Computed values

the van der Waals bilayer of monolayer GaSe-type AlTe on polar monolayer α-In$_2$Se$_3$-type In$_2$S$_3$ (1×1 AlTe cells on 1×1 polar-layer cells, polar layer strained, dipole toward the GaSe-type overlayer on its fourfold side) was studied in r²SCAN+rVV10 (remark: not checked against measurements), where its valence band offset (GaSe-type AlTe's edge minus the polar layer's) equals 0.203 eV and its valence band edge of GaSe-type AlTe relative to the vacuum below the polar layer equals -7.144 eV. monolayer H-WTe$_2$ on a monolayer of polar Ga$_2$S$_3$ isostructural with α-In$_2$Se$_3$ (1×1 on 1×1 cells, the polar layer strained to fit, the polar layer's dipole away from H-WTe2, which lies on its sixfold side) was studied in rev-vdW-DF2 with spin-orbit coupling (remark: not checked against measurements; rough, as the gap is nearly or fully closed), where its valence band offset (H-WTe2's edge minus the polar layer's) equals 1.729 eV, its valence band edge of H-WTe2 relative to the vacuum below the polar layer equals -3.650 eV, its conduction band offset (H-WTe2's edge minus the polar layer's) equals 0.842 eV and its conduction band edge of H-WTe2 relative to the vacuum below the polar layer equals -2.806 eV.